Computed values

At the r2SCAN+rVV10 level, the reaction S (adatom) + Ge (top layer) → S (top layer) + Ge (adatom) (incorporation of an adatom) on clean Si(001)-2×1, with its top layer of Ge (2.36 nm² surface cell) shows a change in the cell's outward dipole (with S in the top layer, and the Ge atom that it displaced as an adatom nearby, from the slab with S as an adatom) of 0.13 e Å.
At the rev-vdW-DF2 level, the dissociation of adsorbed NH₃ into adsorbed NH₂ and H on CH₂CHCH₂-precovered Rh(111) (2.0 CH₂CHCH₂ per nm²) (1.01 nm² surface supercell) (remark: this method missed its lab check on clean surfaces' barriers) shows an activation barrier from the adsorbed reactant of 1.29 eV, a reverse activation barrier from the separately adsorbed products of 1.28 eV, an energy of the transition state relative to the gas-phase reactant of 0.38 eV and an energy of the transition state less that on the clean surface, both relative to the gas of 0.15 eV.
At the a collision-limit estimate on CCSD(T)//PBE0-D3(BJ) level, the gas-phase reaction RuCpI(CO)2 → RuCp(CO)2 + I (remark: not checked against measurements) shows a log10 of an upper bound on the high-pressure rate constant in s⁻¹ (200 °C) of -10.3, a log10 of an upper bound on the high-pressure rate constant in s⁻¹ (300 °C) of -5.6 and a log10 of an upper bound on the high-pressure rate constant in s⁻¹ (400 °C) of -2.2.
According to HSE06 ΔSCF on r2SCAN geometries, a Zn atom (neighbours O at 1.93, 1.96, 2.05 and 2.18 Å; nearest metal Ga at 2.78 Å; 3.12 Å from the defect) at interstitial H (charge +1; as a hydroxyl; nearest metals In at 2.6 Å, In at 2.7 Å, Ga at 3.0 Å, Ga at 3.1 Å and Zn at 3.1 Å) in low-density amorphous structure of InGaZnO₄ at 5.24 grams per cubic centimetre (remark: not checked against measurements; a learned potential made the glass; without the cell's charged background, about 0.2 eV higher per unit of positive charge) has a core-level Zn 2p binding-energy shift (relative to its element's mean in the defect-free film) of 0.67 eV.
According to r2SCAN ΔSCF on r2SCAN+rVV10 geometries, a surface O atom (bonded to H and Si, and to Al of the adsorbate; 0.1 Å below the adsorbate-free surface's top heavy atom) beside the adsorbed product of the step O-AlMe2* + H2O → O-AlMe(OH)* + CH4 (earlier: AlMe3 monomer binds at O-H and loses Me as CH4) on SiO₂(101) (α-cristobalite, single SiOH: 4.9 nm⁻²) (at a coverage of 0.61/nm²) (remark: its lab check passed, but had no case like this; the product may have lower forms) has a core-level O 1s binding energy (from the vacuum level of the adsorbate-free surface, calibrated to one measured line) of 540.03 eV, a core-level O 1s binding-energy shift (relative to the substrate's own line) of 2.05 eV, an initial-state part of the O 1s shift (relative to the substrate's own line) of 1.71 eV and a final-state (screening) part of the O 1s shift (relative to the substrate's own line) of 0.34 eV.
According to rev-vdW-DF2//r2SCAN+rVV10, the reaction Al* + 3 F* → Al vacancy + AlF3(g) at a top Al atom (originally bonded to 5 F) on (11-20) face of alpha-AlF₃ (surface unit cell of 1.39 nm²) (remark: not checked against measurements) has a desorption energy of the etch product of 3.52 eV.
At the r2SCAN+rVV10 level, adsorbed Sn cluster of size n = 4 on Ru(0001) (most stable configuration found, no reaction with the surface) (remark: this method missed its lab check; the program warned about an electronic state) shows a binding energy per atom against isolated adatoms (positive if bound) of 0.16 eV, an energy to detach one atom as an isolated adatom of 0.24 eV, a binding energy per atom against free atoms (positive if bound) of 4.87 eV and an energy to split into adsorbed clusters of 2 and 2 atoms of 0.35 eV.
According to r2SCAN+rVV10, a polar o-phase (Pca21) ZrO₂ (111) film with 10 layers of metal ions and vacuum on both sides (polar c axis, bare surfaces) (remark: not checked against measurements) has a mean bond length of O bound to 2 cations (at the polarization's negative face) of 2.00 Å, a mean Bader charge of O bound to 2 cations (at the polarization's negative face) of -1.25 e, a mean bond length of O bound to 3 cations (at the polarization's negative face) of 2.15 Å, a mean Bader charge of O bound to 3 cations (at the polarization's negative face) of -1.34 e, a mean bond length of O bound to 4 cations (at the polarization's negative face) of 2.21 Å and a mean Bader charge of O bound to 4 cations (at the polarization's negative face) of -1.34 e.
According to RPBE on r2SCAN+rVV10 geometries, a single In atom on free-standing graphene with an O-doped divacancy (4 rim C atoms replaced by O) (remark: the same calculation in r2SCAN+rVV10 missed its lab check) has a binding energy (at its deepest site, against the free atom, positive if bound) of 0.38 eV, an energy relative to the free atom (at the transition state for passing through) of 2.52 eV, an energy relative to an adatom on the pristine sheet (at its deepest site) of -0.01 eV and an energy relative to an adatom on the pristine sheet (at the transition state for passing through) of 2.89 eV.
At the DFT (PBEsol) level, the band of the antisymmetric Si-H stretch of SiH2 bonded to Cl and Ge (one mode per cell) at the reacting site after the step SiH2Cl2(g) → SiH2Cl* + Cl* (at two bonded surface atoms (bare Ge and bare Ge)) on otherwise H-covered Si(110) (1.3 nm² cell) (remark: the product may have lower forms) shows a harmonic wavenumber of 2166 cm-1.
At the RPBE//rev-vdW-DF2 level, MoH2(EtCp) adsorbed on Mo(110) (remark: the same calculation in rev-vdW-DF2 missed its lab check) shows a formation energy (against Mo(s), CH4(g) and H2(g)) of 6.37 eV.
According to B3LYP-D4/C-PCM with no outer waters, aqueous-phase [Sr(C₂O₄)(H₂O)₆] (square antiprismatic, singlet, ligand bound by 2 carboxyl O; ligand, in any protonation state: oxalate) has a shortest bond length from Sr to the ligand's carboxyl O of 2.533 Å, a longest bond length from Sr to the ligand's carboxyl O of 2.552 Å, a shortest bond length from Sr to water of 2.625 Å and a longest bond length from Sr to water of 2.649 Å.
According to optB88-vdW//rev-vdW-DF2, dissociation of adsorbed BH₂OC(CF₃)(CHC(CF₃)(O)) into adsorbed BHOC(CF₃)(CHC(CF₃)(O)) and an adsorbed H atom on the (111) surface of Ir (remark: the same calculation in rev-vdW-DF2 missed its lab check; the saddle has no imaginary mode on a rigid slab; the barrier may be too low, as DFT didn't follow the whole path; the barrier may be far too high, as the path may not begin at the reactant's lowest pose) has an energy of the transition state relative to the gas-phase reactant of -1.52 eV.
At the ωB97M-V//r2SCAN+rVV10 level, the reaction O-H* + GaCl3 → O-GaCl2* + HCl on a-Al₂O₃ with an OH site density of 7.2 sites/nm² (1.11 nm² surface unit cell) (remark: r2SCAN+rVV10 missed its lab check on barriers; one patch of a glass that a learned potential made; other bonds change too; the saddle covers only part of the step; the slab has a lower form) shows a transition-state energy (relative to the separated reactants) of -0.91 eV.
According to r2SCAN meta-GGA, an Os dopant on a Hf site in baddeleyite-type HfO₂ (overall spin moment 1 μB when the defect charge is -3, 0 μB when it is -4, metastable arrangement when it is -3) (remark: one charge is never the lowest (negative U); this method missed its lab check) has a transition level above valence band (-3/-4) of 3.47 eV and a transition level below conduction band (-3/-4) of 1.11 eV.
According to transition-state theory on rev-vdW-DF2//r2SCAN+rVV10, the reaction [C2H2N3]* + MoCl5 → Cl* + [C2H2N3]MoCl4* at a full inhibitor layer of 1,2,4-triazole (bound by triazole → C2H2N3* + ½ H2; 5.6 per nm²) on bare TiN(100) (1.78 nm² cell, gas at 10 Pa) (remark: not checked against measurements; from a constrained structure, not a true saddle; its electronic state is in doubt; the final products' energy is unknown; with estimated vibrations) has a log10 of the net rate per site in s⁻¹, ignoring competing reactions (250 °C) of -39.2, a log10 of the net rate per site in s⁻¹, ignoring competing reactions (400 °C) of -31.0 and a log10 of the net rate per site in s⁻¹, ignoring competing reactions (550 °C) of -25.7.
At the r2SCAN meta-GGA level, interstitial H near the interface of SiO2 on the polar faces of GaN (3.4 Å into the amorphous SiO2 from interface 2, the N face, (000-1), of GaN against SiO2, bonded to 1 O at charge +1, bonded to 1 Ga at charge -1, Fermi level at the VBM of GaN, against H2 molecules) (remark: one site in one model; not checked against measurements) shows a formation energy (charge +1) of -2.30 eV.
According to harmonic transition-state theory on rev-vdW-DF2, CF₂(a) → CF(a) + F(a) on the Cu(111) facet (remark: this method missed its lab check on barriers) has a log10 of the forward rate constant in s⁻¹ (200 °C) of 6.0, a log10 of the forward rate constant in s⁻¹ (300 °C) of 7.3, a log10 of the forward rate constant in s⁻¹ (400 °C) of 8.2 and a log10 of the backward rate constant in s⁻¹ (300 °C, per site at unit coverages) of 4.6.